M08-HX gives BeHg4Te5 (space group I-4, No. 82) a theoretical band gap of 3.00 eV. GGA-PBEsol gives LiPtIn2 (space group Fm-3m, No. 225) a volume of 17.3 Å³ per atom. GW (G₀W₀@r2SCAN) predicts that K2CuIrH6 (space group P-3m1, No. 164) (+1% biaxial strain in the (0001) plane) has a theoretical smallest direct gap of 3.298 eV. GGA-PBEsol gives Co3PtN (space group Pm-3m, No. 221) (+2% biaxial strain in the (001) plane) a lowest optical phonon at the zone centre (negative if imaginary) of 99.75 cm⁻¹. BLYP predicts that cubic perovskite caesium magnesium chloride (space group Pm-3m, No. 221) (at 4 GPa) has a lowest optical phonon at the zone centre (negative if imaginary) of 90.73 cm⁻¹, a mean electronic relative permittivity of 3.000, a long-wavelength refractive index (mean over directions) of 1.732 and a birefringence (extraordinary less ordinary index) of 0.000. GGA-PBEsol predicts that CuAuSn (space group I4mm) (remark: without LO-TO splitting) has a highest zone-center phonon of 183 cm⁻¹. r²SCAN predicts that Ta2Ge (space group I4/mcm, No. 140) has a theoretical band gap of 0.00 eV. In experiments on Ta2Ge (phase not stated), the band gap is 0 eV (a metal, no gap). HSE gives PbBrI (space group P21/m) (+2% biaxial strain in the (100) plane, other dimensions held) a theoretical smallest direct gap of 3.227 eV. SevenNet-0 (machine-learned potential) predicts that BaIrGe (space group P4/nmm) (-3% biaxial strain in the (001) plane) has a volume of 28.6 Å³ per atom. r²SCAN gives TaZrB4 (space group P6/mmm, No. 191) a bulk modulus of 278 GPa. GGA-PBEsol predicts that CrB-type NbB (space group Cmcm) has a lowest optical phonon at the zone centre (negative if imaginary) of 229.3 cm⁻¹. BEEF-vdW gives InAlCl6 (space group C2) (+0.5% biaxial strain in the (001) plane) a volume of 26.7 Å³ per atom. PET-OMAD-S (machine-learned potential) predicts that La2CdAl7 (space group P4mm, No. 99) (remark: without LO-TO splitting) has a highest zone-center phonon of 382 cm⁻¹. AM05 gives TiTaNb2Ge2 (space group P4mm, No. 99) a theoretical band gap of 0.00 eV. r2SCAN-L predicts that IrRhZnSn (space group F-43m, No. 216) has a formation energy of -0.32 eV per atom. GGA-PBEsol predicts that CdMgSSe (space group Pm, No. 6) has a transverse speed of sound in a polycrystal of 1.977 km/s and an elastic Debye temperature of 225.8 K. MACE-MPA-0 (machine-learned potential) predicts that NbZn2 (space group P6/mmm, No. 191) (remark: without LO-TO splitting) has a highest zone-center phonon of 245 cm⁻¹. DFT-LDA predicts that WAl2 (space group Cmcm, No. 63) (remark: doubtful: it includes the strain energy of another functional's geometry) has a formation energy of -0.12 eV per atom. BEEF-vdW gives InAl4P4As (space group R3m, No. 160) a hole mass (harmonic mean over directions) of 0.354 m_e. HSE gives Al5N2PAs2 (space group R3m, No. 160) (at 2 GPa) a theoretical band gap of 0.00 eV. r2SCAN+rVV10 predicts that Au2AlGaS4 (space group I-4, No. 82) has a volume of 20.7 Å³ per atom. r2SCAN+D3(BJ) gives ordered In0.75Ga0.25Se (space group R3m, No. 160) (+1.6% uniaxial strain along [11-20]) a mean transverse strain of -0.447 %. HSE12s predicts that TaCoNi2 (space group Fmmm, No. 69) (remark: doubtful: a missing or small moment may come from starting with too little spin, or none) has a density of states within about 0.4 eV of the Fermi level of 0.411 states/eV per atom. PET-OMat-S (machine-learned potential) gives GaAlB2N4 (space group Pm) (+1.5% biaxial strain in the (010) plane) a volume of 8.6 Å³ per atom.